Compound; Space group; Functional; Result
Na2LiGaI4; P2/m, no. 10; r²SCAN+rVV10; "avg. Bader vol. (Na) 10.2 Å³; avg. Bader vol. (Li) 4.6 Å³; avg. Bader vol. (Ga) 23.3 Å³; avg. Bader vol. (I) 52.1 Å³"
Ta12Cr; R-3m, no. 166; r²SCAN; "avg. Bader vol. (Ta) 18.4 Å³; avg. Bader vol. (Cr) 14.4 Å³"
PdPt2B; Imma, no. 74; r²SCAN; "avg. Bader vol. (Pd) 15.0 Å³; avg. Bader vol. (Pt) 16.7 Å³; avg. Bader vol. (B) 5.8 Å³"
Y3BBi; Cmmm, no. 65; r²SCAN+rVV10; "avg. Bader vol. (Y) 18.9 Å³; avg. Bader vol. (B) 23.7 Å³; avg. Bader vol. (Bi) 48.1 Å³"
V3Rh4Zn; Pmma, no. 51; r²SCAN; "avg. Bader vol. (V) 9.7 Å³; avg. Bader vol. (Rh) 16.9 Å³; avg. Bader vol. (Zn) 11.1 Å³"
K3ZnB5O10; P2_1/c, no. 14; r²SCAN; "avg. Bader vol. (K) 19.9 Å³; avg. Bader vol. (Zn) 11.3 Å³; avg. Bader vol. (B) 1.7 Å³; avg. Bader vol. (O) 17.1 Å³"
Zr2NiAl; P2_1/m, no. 11; r²SCAN; "avg. Bader vol. (Zr) 16.3 Å³; avg. Bader vol. (Ni) 20.3 Å³; avg. Bader vol. (Al) 17.7 Å³"
KSnMoF6; P3, no. 143; r²SCAN+U; "avg. Bader vol. (K) 18.4 Å³; avg. Bader vol. (Sn) 20.8 Å³; avg. Bader vol. (Mo) 13.8 Å³; avg. Bader vol. (F) 14.5 Å³"
Cu2CdGeSe3S; Cm, no. 8; r²SCAN; "avg. Bader vol. (Cu) 15.0 Å³; avg. Bader vol. (Cd) 21.0 Å³; avg. Bader vol. (Ge) 15.9 Å³; avg. Bader vol. (Se) 28.6 Å³; avg. Bader vol. (S) 24.9 Å³"
Cu3AuSn; P2_13, no. 198; r²SCAN; "avg. Bader vol. (Cu) 13.2 Å³; avg. Bader vol. (Au) 20.5 Å³; avg. Bader vol. (Sn) 18.3 Å³"
Sr2MnAlSe5; Cmc2_1, no. 36; r²SCAN+rVV10; "avg. Bader vol. (Sr) 18.9 Å³; avg. Bader vol. (Mn) 12.0 Å³; avg. Bader vol. (Al) 6.1 Å³; avg. Bader vol. (Se) 33.7 Å³"
V3Cr3B4; Amm2; r²SCAN; "avg. Bader vol. (V) 9.1 Å³; avg. Bader vol. (Cr) 9.5 Å³; avg. Bader vol. (B) 9.2 Å³"
Y2Pd2Pb; P4/mbm; r²SCAN; "avg. Bader vol. (Y) 15.6 Å³; avg. Bader vol. (Pd) 24.9 Å³; avg. Bader vol. (Pb) 31.1 Å³"
Pd5Bi4; C2/m, no. 12; r²SCAN; "avg. Bader vol. (Pd) 18.7 Å³; avg. Bader vol. (Bi) 23.5 Å³"
LaPd2Ag; R-3m, no. 166; r²SCAN; "avg. Bader vol. (La) 21.8 Å³; avg. Bader vol. (Pd) 21.7 Å³; avg. Bader vol. (Ag) 20.4 Å³"
Na2AgCeBr6; C2; r²SCAN+U; "avg. Bader vol. (Na) 9.7 Å³; avg. Bader vol. (Ag) 20.8 Å³; avg. Bader vol. (Ce) 21.0 Å³; avg. Bader vol. (Br) 41.0 Å³"
TiTa2C3; Immm, no. 71; r²SCAN; "avg. Bader vol. (Ti) 7.9 Å³; avg. Bader vol. (Ta) 10.6 Å³; avg. Bader vol. (C) 11.9 Å³"
Sr2NiF6; P4_2/mnm, no. 136; r²SCAN+U; "avg. Bader vol. (Sr) 17.5 Å³; avg. Bader vol. (Ni) 9.1 Å³; avg. Bader vol. (F) 17.0 Å³"
PdPtAl; P6_3/mmc, no. 194; r²SCAN; "avg. Bader vol. (Pd) 18.4 Å³; avg. Bader vol. (Pt) 19.4 Å³; avg. Bader vol. (Al) 5.7 Å³"
Sc6Ga2CN; Fm-3m, no. 225; r²SCAN; "avg. Bader vol. (Sc) 11.7 Å³; avg. Bader vol. (Ga) 35.3 Å³; avg. Bader vol. (C) 16.9 Å³; avg. Bader vol. (N) 14.5 Å³"
Ra2AcBiO6; R-3, no. 148; r²SCAN; "avg. Bader vol. (Ra) 28.0 Å³; avg. Bader vol. (Bi) 12.5 Å³; avg. Bader vol. (Ac) 20.5 Å³; avg. Bader vol. (O) 15.6 Å³"
SrCuZn2; R-3m, no. 166; r²SCAN; "avg. Bader vol. (Sr) 22.2 Å³; avg. Bader vol. (Cu) 21.6 Å³; avg. Bader vol. (Zn) 21.3 Å³"
TiPd12Al3; P4/mmm, no. 123; r²SCAN; "avg. Bader vol. (Ti) 9.5 Å³; avg. Bader vol. (Pd) 16.8 Å³; avg. Bader vol. (Al) 7.4 Å³"
La6RhTe2; P-62m, no. 189; r²SCAN+rVV10; "avg. Bader vol. (La) 28.2 Å³; avg. Bader vol. (Rh) 29.3 Å³; avg. Bader vol. (Te) 37.1 Å³"